Formula; System; Method; Remark; Lower limit of log10 of the uptake rate on Ru(0001) over that on hydroxylated Si3N4 (150 °C); Lower limit of log10 of the uptake rate on Ru(0001) over that on hydroxylated Si3N4 (250 °C); Lower limit of log10 of the uptake rate on Ru(0001) over that on hydroxylated Si3N4 (350 °C); Upper limit of log10 of the uptake rate on Ru(0001) over that on hydroxylated Si3N4 (150 °C); Upper limit of log10 of the uptake rate on Ru(0001) over that on hydroxylated Si3N4 (250 °C); Upper limit of log10 of the uptake rate on Ru(0001) over that on hydroxylated Si3N4 (350 °C)
bare Ru(0001) versus β-Si3N4(0001) with 6.0 OH and 6.0 NH per nm²; initial uptake of tricarbonyl(2,3-dimethylbutadiene)ruthenium with no inhibitor, precursor at 10 Pa; transition-state theory on rev-vdW-DF2//r2SCAN+rVV10 (no better than guessing on published processes); "this method missed its lab check on sticking probabilities; first steps on ideal surfaces, not a film's selectivity; the limits are for a further step that takes 1 s or no time; the slab has a lower form; this approach missed its lab check on selectivity; uptake on Ru(0001) may be too high"; 14.7; 13.0; 11.8; 17.2; 15.6; 13.9